Simulation summary

YInAlN3 (P3m1) was studied in DFT-PBEsol, where its lowest optical phonon at the zone centre (negative if imaginary) equals 105.6 cm⁻¹ and its mean electronic relative permittivity equals 8.358.
Ta2O5 (Cmmm) (+2% axial strain along [010] at fixed cross-section) was studied in DFT-PBEsol, where its lowest optical phonon at the zone centre (negative if imaginary) equals 42.33 cm⁻¹.
Within MACE-MPA-0 (machine-learned potential), Ag2VNbO6 (Fm-3m) is found to have a lowest optical phonon at the zone centre (negative if imaginary) of -255.6 cm⁻¹.
A free-standing 2D crystal of GeSe was studied in DFT-PBEsol, where its lowest optical phonon at the zone centre (negative if imaginary) equals 70.82 cm⁻¹.
Within PET-MAD-S 1.6 (machine-learned potential), A7 Sb (+2.25% (0001) biaxial strain, out-of-plane dimension fixed) is found to have a lowest optical phonon at the zone centre (negative if imaginary) of 114.8 cm⁻¹.
Within rev-vdW-DF2, WSeTe (P-6m2) (-0.5% equibiaxial strain in (0001)) is found to have a lowest optical phonon at the zone centre (negative if imaginary) of 23.02 cm⁻¹.
Th2SbN2 (I4/mmm) (-2% equibiaxial strain in (001)) was studied in DFT-PBEsol, where its lowest optical phonon at the zone centre (negative if imaginary) equals 73.69 cm⁻¹.
Within MACE-MPA-0 (machine-learned potential), Co6ZnGeC2 (P4/mmm) is found to have a lowest optical phonon at the zone centre (negative if imaginary) of 84.33 cm⁻¹.
Within SevenNet-0+D3(BJ) (machine-learned potential), InP (-1.5% axial strain along [110] at fixed cross-section) is found to have a lowest optical phonon at the zone centre (negative if imaginary) of 280.1 cm⁻¹.
Si2GeSn (Pm) was studied in PET-MAD-S 1.6 (machine-learned potential), where its lowest optical phonon at the zone centre (negative if imaginary) equals 44.70 cm⁻¹.
Within SevenNet-l3i5+D3(BJ) (machine-learned potential), Sc2ZrGeO7 (Cmc2_1) is found to have a lowest optical phonon at the zone centre (negative if imaginary) of -86.23 cm⁻¹.
BAlN2 (P3m1) was studied in DFT-PBEsol, where its lowest optical phonon at the zone centre (negative if imaginary) equals 301.7 cm⁻¹, its mean electronic relative permittivity equals 4.936, its long-wavelength refractive index (mean over directions) equals 2.222 and its birefringence (extraordinary less ordinary index) equals 0.004.
Ga3AlN4 (P-43m) (-1% uniaxial strain along [111]) was studied in DFT-PBEsol, where its lowest optical phonon at the zone centre (negative if imaginary) equals 189.0 cm⁻¹, its mean electronic relative permittivity equals 5.487, its long-wavelength refractive index (mean over directions) equals 2.342 and its birefringence (extraordinary less ordinary index) equals -0.015.
Experimentally, unstrained GaN (hexagonal, P63mc) has an electronic permittivity of 5.35 (298 K). Experimentally, unstrained GaN (wurtzite, P63mc) has a refractive index of 2.3 (infrared). wurtzite GaN (P63mc) (+1.5% uniaxial strain along [11-20]) was studied in RPBE, where its lowest optical phonon at the zone centre (negative if imaginary) equals 135.5 cm⁻¹, its mean electronic relative permittivity equals 6.161 and its long-wavelength refractive index (mean over directions) equals 2.482.
GaB2N3 (Imm2) (-1.6% equibiaxial strain in (001)) was studied in DFT-PBEsol, where its lowest optical phonon at the zone centre (negative if imaginary) equals 274.6 cm⁻¹, its mean electronic relative permittivity equals 5.219 and its long-wavelength refractive index (mean over directions) equals 2.284.
WMoS4 (P-6m2) (+2.25% biaxial strain in the (0001) plane) was studied in GFN1-xTB (tight binding) (remark: doubtful: it relaxed to a cell whose proportions differ from the given one's by over 8%), where its lowest optical phonon at the zone centre (negative if imaginary) equals 21.75 cm⁻¹.
Within SevenNet-0 (machine-learned potential), RuFe2Ni (P4/mmm) is found to have a lowest optical phonon at the zone centre (negative if imaginary) of 155.9 cm⁻¹.
Nb2AsP (Imm2) was studied in MACE-MPA-0 (machine-learned potential), where its lowest optical phonon at the zone centre (negative if imaginary) equals 125.4 cm⁻¹.
Bi2Cd (I4/mmm) (on the lattice of Bi2Pd) was studied in PBE+D3(BJ), where its lowest optical phonon at the zone centre (negative if imaginary) equals 46.98 cm⁻¹.
WO3 (Pm-3m) was studied in rVV10, where its lowest optical phonon at the zone centre (negative if imaginary) equals -281.5 cm⁻¹.
Within SevenNet-l3i5 (machine-learned potential), BeH2 (P3121) is found to have a lowest optical phonon at the zone centre (negative if imaginary) of 253.7 cm⁻¹.
Within DFT-PBE, In4AlN2Sb3 (R3m) is found to have a lowest optical phonon at the zone centre (negative if imaginary) of 22.00 cm⁻¹.
Within DFT-PBEsol, MgGeNAs (P3m1) (on the lattice of MgGeNSb) is found to have a lowest optical phonon at the zone centre (negative if imaginary) of 126.8 cm⁻¹.
Within DFT-PBEsol, In2GaAlS6 (R3) is found to have a lowest optical phonon at the zone centre (negative if imaginary) of 73.44 cm⁻¹.